Computed values

Ga2Ge2O7 (space group P21/c)
functional: r2SCAN+rVV10
density: 5.05 g/cm³
energy above competing phases: 88 meV/atom
cohesive energy: 4.99 eV/atom